Calculated properties

N12 predicts that InPS$_{3}$Se (P1, No. 1) (+3% uniaxial strain along [001]) has a calculated band gap of 2.27 eV.